DFT results

DFT (PBEsol) predicts that adsorbed atomic Br on the (110) surface of Mo in Im-3m (unreconstructed, with the step along [1-11], on the vicinal (5 4 -1) surface with terraces 11.5 Å wide, one Br per 8.1 Å of step, with Br at the step, bonded to 2 Mo of the step's edge) (remark: not checked against measurements) has an energy relative to the most stable terrace site of -0.21 eV.